Within HSE06, ordered Mg0.2Hg0.8Se(100) [I-4m2, #119] (6.5 Å slab) is found to have a computed smallest valence-to-conduction band gap at the same k-point of 1.437 eV.
Within GW (G₀W₀@r2SCAN), a (010)-oriented slab of Li2TlCl3 (about 8 Å thick, orientation given in the ordered crystal's axes, with cesium in place of the outermost thallium) (remark: doubtful) is found to have a computed smallest valence-to-conduction band gap at the same k-point of 7.295 eV.
Li3LaAs2(10-10) [P-3m1, #164] (14.9 Å slab) was studied in HSE12s, where its computed smallest valence-to-conduction band gap at the same k-point equals 0.938 eV.
Cu2SiO3 [Cmc21, #36] was studied in HSE06, where its computed smallest valence-to-conduction band gap at the same k-point equals 3.056 eV.
A (001) film of KHgSe (about 7 Å thick (on the ordered crystal's own axes), with Cs for the outermost K) was studied in optB88-vdW, where its computed smallest valence-to-conduction band gap at the same k-point equals 1.403 eV.
A (001)-oriented slab of Pb2O3 (~9 Å thick, outermost Pb replaced by Sn) was studied in HISS, where its computed smallest valence-to-conduction band gap at the same k-point equals 1.887 eV.
Within r2SCAN, Cs2PtF6(110) [Fm-3m, #225] (9.5 Å slab) is found to have a computed smallest valence-to-conduction band gap at the same k-point of 2.908 eV.
The (010) surface of LaPTe [Pnma] (4.0 Å film) was studied in HSE06, where its computed smallest valence-to-conduction band gap at the same k-point equals 1.194 eV.
Ta2Se3(110) [P21/m, #11] (5.9 Å slab) was studied in HSE06, where its computed smallest valence-to-conduction band gap at the same k-point equals 0.366 eV.
Within HSE06, the (110) surface of Pb2Ti3O8 [C2/m] (5.3 Å film) is found to have a computed smallest valence-to-conduction band gap at the same k-point of 4.331 eV.
ordered La2S0.5Se2.5 [Immm, #71] was studied in HSE06, where its computed smallest valence-to-conduction band gap at the same k-point equals 1.462 eV.
YHOSe(010) [P21/m, #11] (9.9 Å slab) was studied in r2SCAN+D3(BJ), where its computed smallest valence-to-conduction band gap at the same k-point equals 3.013 eV.
Within HSE03, MgHfN2(10-10) [R-3m, #166] (5.5 Å slab) (remark: doubtful: the gap is so narrow that the bands may be crossed or inverted) is found to have a computed smallest valence-to-conduction band gap at the same k-point of 0.498 eV.
A free-standing 2D crystal of CoCl3 [R-3, #148] (3-layer-thick film) was studied in HSE06, where its computed smallest valence-to-conduction band gap at the same k-point equals 3.429 eV.
Within HISS, a free-standing 2D crystal of PH4Br [P4/nmm, #129] (1 monolayer) is found to have a computed smallest valence-to-conduction band gap at the same k-point of 5.977 eV and an orientationally averaged effective hole mass (harmonic average) of 1.515 m_0.
Experiment gives ZnSe0.5Te0.5 (alloy, F-43m) a band gap of 2.3 eV. Zn2SeTe [Cm] was studied in HSE06, where its computed smallest valence-to-conduction band gap at the same k-point equals 1.969 eV.
ordered Cd0.8Hg0.2S0.4Se0.6(11-20) [R3m, #160] (8.5 Å slab) was studied in HSE12, where its computed smallest valence-to-conduction band gap at the same k-point equals 2.386 eV.
Within PBEsol, ordered In0.25Al0.75P0.75As0.25 [Cm, #8] is found to have a computed smallest valence-to-conduction band gap at the same k-point of 1.666 eV.
KYTe2 [R-3m, #166] was studied in HSE06, where its computed smallest valence-to-conduction band gap at the same k-point equals 3.046 eV.
ordered Cs0.5Na0.5CdSb(11-20) [P-3m1, #164] (12.1 Å slab) was studied in HSE06, where its computed smallest valence-to-conduction band gap at the same k-point equals 1.012 eV.
Within HSE12s, AcOBr(100) [P4/nmm, #129] (10.7 Å slab) is found to have a computed smallest valence-to-conduction band gap at the same k-point of 4.833 eV.
Within PBEsol, PdF3(10-10) [P321, #150] (6.3 Å slab) is found to have a computed smallest valence-to-conduction band gap at the same k-point of 0.165 eV.
Within EV93, ZrTeS4 [P2/m, #10] is found to have a computed smallest valence-to-conduction band gap at the same k-point of 1.271 eV.
Within r2SCAN, the (010) surface of TiSiO4 [Cmmm] (9.4 Å film) is found to have a computed smallest valence-to-conduction band gap at the same k-point of 0.969 eV.